Vanadium dissolved at low concentration in C2N4Ti9 (P-3c1, #165) was studied in GGA-PBEsol, where its heat of solution of V on Ti's site equals 0.04 eV, its heat of solution of V on Ti's site at saturation equals 0.04 eV and its change of volume by one atom of V on Ti's site equals -2.9 Å³. Vanadium dissolved at low concentration in C49 Si2Ti (Cmcm, #63) was studied in GGA-PBEsol, where its heat of solution of V on Ti's site equals -1.10 eV, its heat of solution of V on Ti's site at saturation equals 0.68 eV and its change of volume by one atom of V on Ti's site equals -3.3 Å³.